{"formula": "triclinic Ag2AlSbSe4", "sg": "P1", "xc": "r²SCAN+rVV10", "number of electrons in occupied 4p states per Se atom": 4.7, "selenium 4p band centre (filled states only, valence band top at zero) [eV]": -3.02}
{"formula": "orthorhombic AcAsO", "sg": "Cmcm", "xc": "r²SCAN", "electronic density of states at the Fermi level N(EF) [per eV per atom]": 0.18}
{"formula": "tetragonal La2Rh3PtP4", "sg": "P-4m2", "xc": "r²SCAN", "free-carrier plasma frequency [eV]": 3.34, "RMS Fermi velocity [×10⁵ m/s]": 4.04, "ρλ [×10⁻¹⁶ Ω m²]": 20.1, "ħω_p,min [eV]": 1.82, "ωp,max [eV]": 3.89, "resistivity × MFP along the best axis [×10⁻¹⁶ Ω m²]": 15.0}
{"formula": "RbAcW2O8", "sg": "C2/m", "xc": "r²SCAN", "Rb-site Vzz [×10²¹ V/m²]": -3.04, "EFG asymmetry (Rb)": 0.61, "abs(CQ) for Rb [MHz]": 9.82, "frequency of the uppermost Rb NQR line [MHz]": 5.20, "Ac-site Vzz [×10²¹ V/m²]": 10.7, "EFG asymmetry (Ac)": 0.90}